Computed values

a-InGaZnO4 at a low density of 4.75 g/cm³, O atom (bonded to 1 In and 2 Ga at 1.86 to 2.12 Å), defect-free, melt-quenched sample 1 by HSE06 on r2SCAN geometries (remark: such values missed their lab check; a learned potential made the glass) → oxygen-17 quadrupolar coupling C_Q 5.26 MHz